According to r2SCAN+rVV10, Cs2SeCl6 in Fm-3m has a modulus of rigidity of 9.1 GPa, a Young modulus of 22.9 GPa, a Poisson's ratio (μ) of 0.26, a mass per unit volume of 3.48 g/cm^3, a hydrostatic bulk modulus of 16.0 GPa and an A^U of 0.38.

According to r²SCAN, monoclinic Rh$_6$PtZn in C2/m has an intensity reflection coefficient at 450 nm of 74 %, an intensity reflection coefficient at 550 nm of 78 %, an intensity reflection coefficient at 633 nm of 80 % and an intensity reflection coefficient at 650 nm of 80 %.

According to r2SCAN+rVV10, MgSO4·5H2O in P-1 has an electron effective mass m$_n$* (density of states) of 0.52 m_e, a 300 K effective density of conduction-band states N$_C$ of 9.4e+18 cm⁻³, an energy separation between the two lowest conduction bands of 1.52 eV, a hole eff. mass of 9.4 m_e, a valence band DOS mass of 8.5 m_e and a 300 K effective density of valence-band states N$_V$ of 6.2e+20 cm⁻³.

According to r²SCAN, ScCuAs2 in I4/mmm has a magnitude of e²qQ/h at the Cu site of 5.02 MHz and a highest ν$_{NQR}$(Cu) of 2.51 MHz.